Simulation summary

[hybrid DFT (HSE06)] Si, pair made of Au on a lattice site and the vanadium interstitial, global-minimum configuration found for each charge state (remark: the spin is unsure): relaxation volume in charge state 0 = 9.8 Å³, minimum dE_f/dε over defect orientations for biaxial tensile strain in the (001) plane, charge state 0 = -91 meV/%, largest (most positive or least negative) strain derivative of the formation energy among defect orientations, (001) biaxial tension, q = 0 = -45 meV/%, rate of change of the formation energy with uniaxial-stress tensile strain along [110], q = 0, lowest value over orientations = -69 meV/%, maximum ∂E_form/∂ε over orientations, uniaxial tension along [110] with lateral relaxation, charge state 0 = -14 meV/%
[hybrid DFT (HSE06)] GaN, As–P complex (As_N–P_N), global-minimum configuration found for each charge state (remark: not checked against measurements): relaxation volume for q = +2, E_F at the VBM = 29.8 Å³, defect relaxation volume in charge state +2 at E_F = E_CBM = 42.0 Å³, ∂E^f/∂ε_biax, (001) plane, tensile ε > 0, q = +2, E_F = VBM = -461 meV/%, strain sensitivity of the defect formation energy under [100] uniaxial tensile stress, signed minimum over orientations (q = +2, Fermi level at VBM) = -242 meV/%, formation energy change per unit tensile strain under [100] uniaxial stress, highest value over orientations, q = +2, E_F at the valence band maximum = 12 meV/%